Calculated properties

crystal  space group  case  theory  remark  result
Mn$_2$Cr$_3$AlSe$_8$ (manganese chromium aluminum selenide)  #166  -  HSE12  -  computed band gap 1.5 eV
InAl$_3$B$_2$P$_6$  #156  neutral vacancy on the aluminum sublattice (site 2 of 3), 36-atom supercell, referenced to the pure elements  mBEEF  doubtful: it includes the strain energy of another functional's geometry  energy of formation 4.8 eV
TlNbOBr$_4$  #5  2D sheet, 1 layer thick  DFT-r2SCAN  -  VBM depth below vacuum 6.9 eV
TaVPt14  P4/mmm  neutral Pt vacancy (site 1 of 5), 32-atom cell  DFT-r2SCAN  -  density of states N(E) averaged over approximately E$_F$ ± 0.4 eV 0.958 states/eV per atom
intermetallic PtAl$_2$  -  (311)-oriented slab, approx. thickness 7 Å, Ni instead of the outermost Al  WC  -  density of states N(E) averaged over approximately E$_F$ ± 0.2 eV 0.427 states/eV per atom
Ba$_2$SrZr$_2$PbO$_9$  #164  -  MACE-MPA-0 (machine-learned potential)  -  highest Γ-point phonon frequency of the simulation cell 743.4 cm^-1
intermetallic WPt$_5$Zn$_4$ (101) surface  #123  film thickness 11.0 Å  DFT-r2SCAN  -  specific surface energy 2.0 J m⁻²
Mo$_2$Re$_2$S$_5$TeSe$_2$  #6  -  r2SCAN+D3(BJ)  -  atomic volume 19 A^3/atom
MgP$_4$ (magnesium phosphide)  #2  lead replacing phosphorus (4-fold site), 1 out of 24  DFT-r2SCAN  -  total magnetization of the cell 1 μB; max. atomic spin moment m$_s$ 0.182 μB
Pd$_5$NiGeSi$_2$ (010) surface  #38  film thickness 16.9 Å  DFT-HSE06  -  workfunction 4.6 eV
Na2BaSiSe4  I-42m  (100) surface, 11.1 Å film  DFT-HSE06  -  E$_{vac}$ − E$_{CBM}$ 3.2 eV
beta-Al2TiO5  Cmcm  Zn substituting for Ti, 1 in 6  DFT-r2SCAN  doubtful: the moment doesn't fit the electron count, so bands are partly filled on this k-mesh  total magnetization of the cell 0.895 μB; max. atomic spin moment m$_s$ 0.151 μB
intermetallic Pd$_2$AuZn (110) surface  #225  film thickness 6.6 Å  DFT-HSE06  -  density of states N(E) averaged over approximately E$_F$ ± 0.2 eV 0.205 states/eV per atom
Ti7Bi  I4/mmm  -  DFT-r2SCAN  -  density of states N(E) averaged over approximately E$_F$ ± 0.4 eV 1.211 states/eV per atom
TiPtSe$_4$ (titanium platinum selenide)  #12  -  HSE06+D3  -  lattice parameter along the a axis 24.69 Å; unit-cell edge length b 3.601 Å; cell length c 5.972 Å; mass per unit volume 7.157 g/cc; average distance from each atom to its closest neighbor 2.463 Å; β (conventional cell) 102.4 degrees
W3VS5Se3  Pm  neutral Se vacancy (site 1 of 3), 24-atom cell, from the pure elements  PET-OMAD-S (machine-learned potential)  doubtful: it includes the strain energy of another functional's geometry  energy of formation 3.1 eV
Sc$_2$InHf$_2$N$_5$ (scandium indium hafnium nitride)  #12  neutral vacancy on the nitrogen sublattice (next to 3 Hf and 3 Sc), 30-atom supercell, referenced to the pure elements  MACE-MPA-0 (machine-learned potential)  -  energy of formation 4.1 eV
intermetallic CoPt$_4$Zn (110) surface  #123  film thickness 5.8 Å  PET-OMat-S (machine-learned potential)  -  specific surface energy 1.9 J m⁻²
ordered Zr$_{0.25}$Ti$_{1.75}$C  #6  neutral vacancy on the titanium sublattice (site 5 of 5), supercell of 36 atoms  DFT-r2SCAN  -  average outward relaxation of the first-neighbor shell around the defect 0.101 Å; max. displacement of host atoms 0.110 Å
CuAu-type NiPt  -  germanium replacing platinum, 1 out of 16  DFT-PBEsol  -  density of states N(E) averaged over approximately E$_F$ ± 0.4 eV 1.488 states/eV per atom; degree of spin polarisation around E$_F$ -29.61 %; total magnetization of the cell 13.36 μB; max. atomic spin moment m$_s$ 0.640 μB
intermetallic CuAuSn (100) surface  #139  film thickness 8.2 Å  DFT-r2SCAN  -  average distance from each atom to its closest neighbor 2.641 Å; z$_{max}$ − z$_{min}$ of the slab's atomic positions 6.300 Å; minimum interatomic distance 2.590 Å
KNaNb$_2$O$_6$ (potassium sodium niobium oxide)  #123  -  DFT-r2SCAN  -  excess enthalpy over a mechanical mixture of Pm-3m KNbO$_3$ and Pm-3m NaNbO$_3$ 1.515 meV atom⁻¹
KNaPdSe2  Cmc21  (110) surface, 3.6 Å film  DFT-HSE06  -  VBM depth below vacuum 3.9 eV
intermetallic Nb$_4$W$_3$Mo$_2$  #164  -  mBEEF  -  density of states N(E) averaged over approximately E$_F$ ± 0.2 eV 0.508 states/eV per atom
Nb$_2$MoAl$_3$N$_6$ (niobium molybdenum aluminum nitride)  #156  neutral niobium-on-aluminum antisite (site 1 of 3), 48-atom supercell, referenced to the pure elements  PET-OMat-S (machine-learned potential)  -  energy of formation 1.3 eV
intermetallic Co$_2$NiCu  #160  -  DFT-PBEsol  without LO-TO splitting  ω$_{max}$(Γ) 307 cm^-1
NaMgSb (sodium magnesium antimonide)  #129  (001) surface plane, film thickness 7.6 Å  HSE06@PBE  -  computed band gap 1.8 eV
intermetallic AgSn (100) surface  #87  film thickness 15.9 Å  GAM  doubtful: it includes the strain energy of another functional's geometry  specific surface energy 0.4 J m⁻²
CuGaCl$_2$I$_2$  #1  bromine replacing chlorine (site 1 of 2), 1 out of 12  PET-OMat-S (machine-learned potential)  -  energy of substitution 0.4 eV
chalcopyrite CuInTe$_2$  -  silver replacing copper, 1 out of 8  r2SCAN+D3(BJ)-ATM  -  energy of substitution 0.1 eV
Ti2Mo2SeTe7  P3m1  Bi substituting for Te (site 2 of 7), 1 in 21  optB88-vdW  doubtful: it includes the strain energy of another functional's geometry  energy of substitution 1.5 eV
double perovskite Ba$_2$CaReO$_6$  #87  tantalum replacing rhenium, 1 out of 4  DFT-r2SCAN  -  density of states N(E) averaged over approximately E$_F$ ± 0.4 eV 0.355 states/eV per atom